Compound; Symmetry; System; Method; Lowest optical phonon at the zone centre (negative if imaginary) [cm⁻¹]
Mn5Ru; Amm2; -; MACE-MPA-0 (machine-learned potential); 99.42
As5Ir5Ta4; I-4; -; MACE-MPA-0+D3(BJ) (machine-learned potential); 54.17
Al3CrNi2O8; R-3m; -; rigid-ion Morse (force field); 185.1
MnRh2Cu6; C2/m; -; SevenNet-0 (machine-learned potential); 103.8
ZnZr5; P4/mmm; -; MACE-MPA-0 (machine-learned potential); 66.93
CIr2Ni4Sn2; P4/mmm; -; MACE-MPA-0 (machine-learned potential); 10.17
AgAuBi2Sr2; P-4m2; -; PET-OMat-S (machine-learned potential); 42.33
F6HgPt; R-3; -; WC; 99.72
As2Ca2Sr; P-3m1; -; DFT-PBEsol; 96.82
B2Fe3U; P6/mmm; +4.5% biaxial strain in the (0001) plane, other dimensions held; CHGNet 0.3.0 (machine-learned potential); -225.9
ordered MgW0.5Mo0.5; P4mm; -; MACE-MPA-0 (machine-learned potential); 51.32
AuInS2; I-42d; -; PET-OMat-S (machine-learned potential); -32.35
MgTi2C; R-3m; -; SevenNet-0 (machine-learned potential); 100.5
Bi2In3P; P4/mmm; -; DFT-PBEsol; 22.39
Fe4ReV5; P4/mmm; -; rVV10; 62.07
Ag2BaP2; I4/mmm; -; PET-OMat-S (machine-learned potential); 13.17